First-principles data

We ran r²SCAN + transition-state theory on missing oxygen atom in a low-density amorphous InGaZnO4 network of 5.24 g/cm³ (168-atom model no. 3) (remark: a learned potential made the glass; not checked against measurements; corrected for the glass's own relaxation) and found that its log D (base 10, D in cm²/s) for the +2 charge state at 100 °C is -21.2, its log D (base 10, D in cm²/s) for the +2 charge state at 200 °C is -16.5, its log D (base 10, D in cm²/s) for the +2 charge state at 300 °C is -13.5 and its log D (base 10, D in cm²/s) for the +2 charge state at 400 °C is -11.4.